| Compound | Case | Functional | Remark | Result |
|---|---|---|---|---|
| Br-precovered (6.4 atoms/nm²) Si termination of tetragonal WSi2(112) with one Cl adatom added | 1.24 nm² surface supercell | rev-vdW-DF2 | this method missed its lab check on clean surfaces; the surface itself rearranges; the layer rearranges into a higher form than its reference, and a lower one may exist; the layer has a lower arrangement that the search missed | adsorption energy E_ads (negative = bound) -3.21 eV; adsorption energy relative to that on the clean surface (positive = destabilized) 0.60 eV |
| single Pd atom adsorbed on monolayer 1T-ZrS2 | - | rev-vdW-DF2 | the same calculation in r2SCAN+rVV10 missed its lab check on barriers | hopping diffusion barrier E_hop along the lowest-barrier direction 0.764 eV |
| amorphous Si2N2O surface bearing 1.7 NH2 groups, 3.4 OH groups and 3.4 NH groups per square nanometer | etch step (*O)2Si(OH)2 + H2O(g) → (*O)Si(OH)3 + *OH (H2O breaking the Si-O back bond; once the site has reacted with 1 H2O), at the silicon atom originally bound to oxygen at 1.60, 1.63, 1.63 and 1.63 Å, with the 1.60 Å bond being cleaved, 1.18 nm² slab model | transition-state theory on RPBE//r2SCAN+rVV10 | r2SCAN+rVV10 missed its lab check on barriers; its edge-sharing tetrahedra may be unusually reactive; one patch of a glass that a learned potential made; one site of one small amorphous model; the surface is metastable, as it has a lower form | log10 of the reaction rate per free site in s⁻¹ from the gas phase at 1 Torr and 250 °C -9.2; log10 of the reaction rate per free site in s⁻¹ from the gas phase at 1 Torr and 600 °C -4.9; log base 10 of the per-second reaction rate constant of the adsorbed species at 25 °C -12.3; log base 10 of the per-second reaction rate constant of the adsorbed species at 250 °C -1.8; log base 10 of the per-second reaction rate constant of the adsorbed species at 600 °C 3.8 |
| reaction SiH3CH3* → CH3* + SiH3* on Si-terminated PtSi(011) (axes b < a < c) precovered with 3.8 CH2CHCH2 per nm² | 1.58 nm² surface supercell | harmonic transition-state theory on RPBE//rev-vdW-DF2 | the barrier may be too high, as the path starts above the reactants' lowest state | log10(k_rev/s⁻¹) at 300 °C, per site at unit coverages -14.2; log10 of the reactive sticking coefficient at 300 °C, neglecting site blocking by the layer -27.9 |